Calculated properties

NiClI (R3m) by PBE+D3(BJ) => shear modulus (Hill average) 14.87 GPa, Young's modulus (Hill average) 37.76 GPa, elastic constant C11 79.55 GPa, elastic constant C12 23.54 GPa, elastic constant C13 9.81 GPa, elastic constant C33 31.17 GPa
TaHf2C3 (P-3m1) by SevenNet-l3i5 (machine-learned potential) => shear modulus (Hill average) 168.2 GPa, Young's modulus (Hill average) 416.6 GPa, elastic constant C11 477.0 GPa, elastic constant C12 147.5 GPa, elastic constant C13 167.6 GPa, elastic constant C33 472.8 GPa